compound & space group & method & remark & formation energy per atom [eV/atom] \\
\hline
CaFeAuSi2 & I-4m2 & PET-OMat-S (machine-learned potential) & not the ground state & -0.42 \\
CdN2Si & P-6m2, #187 & PET-MAD-S 1.6 (machine-learned potential) & doubtful: it includes the strain energy of another functional's geometry & 0.97 \\
GeRu4Si3 & R3, #146 & MACE-MPA-0 (machine-learned potential) & - & -0.56 \\
HfO6Sr2Zr & C2/m, #12 & SevenNet-0 (machine-learned potential) & - & -3.35 \\
Zr3Pt2NiGe3 & P3m1 & PET-OMat-S+D3(BJ) (machine-learned potential) & - & -0.91 \\
Pb5Se5Te & C2/m & DFT (PBEsol) & - & -0.33 \\
half-Heusler HfPbPt & F-43m, #216 & vdW-DF3-opt2 & - & -0.67 \\
LiScSeTe & R3m, #160 & DFT (PBEsol) & - & -1.09 \\
As7In8Sb & P-4m2, #115 & DFT (LDA) & - & -0.19 \\
Mg2ZrSiO6 & R3 & DFT (LDA) & doubtful: it includes the strain energy of another functional's geometry & -3.25 \\
MnNb4Ru & Pmmn, #59 & AM05 & doubtful: it includes the strain energy of another functional's geometry & -0.12 \\
Ru3Co5 & Cmmm & PET-OMat-S (machine-learned potential) & - & 0.17 \\
yttrium monocarbide & P-6m2, #187 & r2SCAN+SOC & - & 0.24 \\
HfMoS6Ta & R3, #146 & DFT (PBEsol) & doubtful: it includes the strain energy of another functional's geometry & -1.12 \\
C2PtV5 & Immm, #71 & PET-MAD-S 1.6 (machine-learned potential) & - & -0.56 \\
GeNi5Si & P4/mmm, #123 & PET-OMat-S (machine-learned potential) & - & -0.33 \\
FeGa2 & P4/mmm, #123 & DFT (LDA) & not the ground state; doubtful & -0.31 \\
CuSn4 & P3121, #152 & DFT (PBEsol) & - & 0.01 \\
Co3Ni4Pd & Cm, #8 & optPBE-vdW & doubtful: it includes the strain energy of another functional's geometry & 0.07 \\
Rh4CoSi2 & R-3m & DFT (PBEsol) & - & -0.55 \\
GaK3P2 & C2/c, #15 & DFT (r2SCAN) & - & -0.50 \\
SScY & P4/nmm, #129 & DFT (r2SCAN) & - & -1.26 \\
Al4GaN5 & Imm2, #44 & DFT (LDA) & - & -1.48 \\
Mg7Tl & P-6m2, #187 & DFT (PBEsol) & - & -0.03 \\